{"compound": "gaseous CCl⁻", "system": "triplet, anion of: chloromethylidyne radical", "method": "B2GP-PLYP-D3(BJ)//ωB97X-D3(BJ)", "remark": "the singlet is spin-contaminated, so the true gap is probably about twice this", "ΔE_elec(singlet − triplet) [eV]": 0.40}
{"compound": "gaseous MoCl(CO)3⁺", "system": "triplet, cation of: tricarbonylchloromolybdenum", "method": "PBE0-D3(BJ)//ωB97X-D3(BJ)", "ΔE_elec(singlet − triplet) [eV]": 0.24, "E_elec(S = 2) − E_elec(S = 1) [eV]": 0.45}
{"compound": "gaseous Sn(CF3)⁻", "system": "triplet, anion of: (trifluoromethyl)tin", "method": "r²SCAN-D4//ωB97X-D3(BJ)", "remark": "the singlet is spin-contaminated, so the true gap is probably about twice this", "ΔE_elec(singlet − triplet) [eV]": 0.20}
{"compound": "gaseous MoOI2", "system": "name: diiodooxomolybdenum", "method": "B2GP-PLYP-D3(BJ)//ωB97X-D3(BJ)", "remark": "the singlet is spin-contaminated, so the true gap is probably about twice this", "ΔE_elec(singlet − triplet) [eV]": 0.26}
{"compound": "gaseous GeMe⁻", "system": "triplet, anion of: methylgermanium", "method": "r²SCAN-D4//ωB97X-D3(BJ)", "remark": "the singlet is spin-contaminated, so the true gap is probably about twice this", "ΔE_elec(singlet − triplet) [eV]": 0.20}
{"compound": "gaseous RhH", "system": "name: rhodium monohydride", "method": "r²SCAN-D4//ωB97X-D3(BJ)", "remark": "the singlet is spin-contaminated, so the true gap may differ much", "ΔE_elec(singlet − triplet) [eV]": 0.29}
{"compound": "gaseous TiCp(OH)", "system": "name: (cyclopentadienyl)(hydroxo)titanium", "method": "r²SCAN-D4//ωB97X-D3(BJ)", "remark": "the singlet is spin-contaminated, so the true gap is probably about twice this", "ΔE_elec(singlet − triplet) [eV]": 0.34}
{"compound": "gaseous TiH2", "system": "name: titanium dihydride", "method": "r²SCAN-D4//ωB97X-D3(BJ)", "remark": "the singlet is spin-contaminated, so the true gap is probably about twice this", "ΔE_elec(singlet − triplet) [eV]": 0.44}
{"compound": "gaseous Ru(OMe)3⁻", "system": "triplet, anion of: trimethoxoruthenium", "method": "ωB97M-V//ωB97X-D3(BJ)", "remark": "a ground state's spin is unsure", "ΔE_elec(singlet − triplet) [eV]": 0.09, "E_elec(S = 2) − E_elec(S = 1) [eV]": 0.33}
{"compound": "gaseous Ru(O)H⁻", "system": "triplet, anion of: hydridooxoruthenium", "method": "ωB97M-V//ωB97X-D3(BJ)", "remark": "the singlet is spin-contaminated, so the true gap is probably about twice this; a ground state's spin is unsure", "ΔE_elec(singlet − triplet) [eV]": 0.18}
{"compound": "gaseous RuMe2", "system": "name: dimethylruthenium", "method": "B2GP-PLYP-D3(BJ)//ωB97X-D3(BJ)", "remark": "the singlet is spin-contaminated, so the true gap is probably about twice this", "ΔE_elec(singlet − triplet) [eV]": 0.36}
{"compound": "gaseous Rh(OMe)2⁻", "system": "triplet, rearranged, anion of: dimethoxorhodium", "method": "ωB97M-V//ωB97X-D3(BJ)", "ΔE_elec(singlet − triplet) [eV]": 0.38}
{"compound": "gaseous HfBr⁻", "system": "triplet, anion of: hafnium monobromide", "method": "B2GP-PLYP-D3(BJ)//ωB97X-D3(BJ)", "remark": "the singlet is spin-contaminated, so the true gap is probably about twice this", "ΔE_elec(singlet − triplet) [eV]": 0.15}
{"compound": "gaseous TaClBr3⁻", "system": "triplet, anion of: tribromochlorotantalum", "method": "ωB97M-V//ωB97X-D3(BJ)", "remark": "the singlet is spin-contaminated, so the true gap is probably about twice this", "ΔE_elec(singlet − triplet) [eV]": 0.27}
{"compound": "gaseous ReS2⁺", "system": "triplet, cation of: rhenium disulfide", "method": "PBE0-D3(BJ)//ωB97X-D3(BJ)", "remark": "the singlet is spin-contaminated, so the true gap may differ much; a ground state's spin is unsure", "ΔE_elec(singlet − triplet) [eV]": 0.18}
{"compound": "gaseous Ge(dmamp)⁻", "system": "triplet, rearranged, anion of: (1-dimethylamino-2-methyl-2-propoxo)germanium", "method": "ωB97M-V//ωB97X-D3(BJ)", "ΔE_elec(singlet − triplet) [eV]": 0.48}
{"compound": "gaseous IrCl(NH2)⁻", "system": "triplet, anion of: amidochloroiridium", "method": "B2GP-PLYP-D3(BJ)//ωB97X-D3(BJ)", "remark": "the singlet is spin-contaminated, so the true gap may differ much", "ΔE_elec(singlet − triplet) [eV]": 0.21}
{"compound": "gaseous Ir(C2H4)⁺", "system": "triplet, cation of: (ethylene)iridium", "method": "B2GP-PLYP-D3(BJ)//ωB97X-D3(BJ)", "remark": "the singlet is spin-contaminated, so the true gap is probably about twice this", "ΔE_elec(singlet − triplet) [eV]": 0.27}
{"compound": "gaseous PbF⁻", "system": "triplet, anion of: lead monofluoride", "method": "ωB97M-V//ωB97X-D3(BJ)", "remark": "the singlet is spin-contaminated, so the true gap is probably about twice this", "ΔE_elec(singlet − triplet) [eV]": 0.18}
{"compound": "gaseous TaO⁺", "system": "triplet, cation of: tantalum monoxide", "method": "B2GP-PLYP-D3(BJ)//ωB97X-D3(BJ)", "remark": "the singlet is spin-contaminated, so the true gap is probably about twice this", "ΔE_elec(singlet − triplet) [eV]": 0.16}
{"compound": "gaseous SiN⁺", "system": "triplet, cation of: silicon mononitride", "method": "r²SCAN-D4//ωB97X-D3(BJ)", "remark": "the singlet is spin-contaminated, so the true gap is probably about twice this", "ΔE_elec(singlet − triplet) [eV]": 0.35}
{"compound": "gaseous PtCl⁺", "system": "triplet, cation of: platinum monochloride", "method": "PBE0-D3(BJ)//ωB97X-D3(BJ)", "remark": "the singlet is spin-contaminated, so the true gap is probably about twice this", "ΔE_elec(singlet − triplet) [eV]": 0.13}
{"compound": "gaseous MoCp(allyl)", "system": "name: (allyl)(cyclopentadienyl)molybdenum", "method": "PBE0-D3(BJ)//ωB97X-D3(BJ)", "remark": "a ground state's spin is unsure", "ΔE_elec(singlet − triplet) [eV]": 0.06}
{"compound": "gaseous MoH2F3⁻", "system": "triplet, anion of: trifluorodihydridomolybdenum", "method": "ωB97M-V//ωB97X-D3(BJ)", "remark": "the singlet is spin-contaminated, so the true gap may differ much", "ΔE_elec(singlet − triplet) [eV]": 0.19}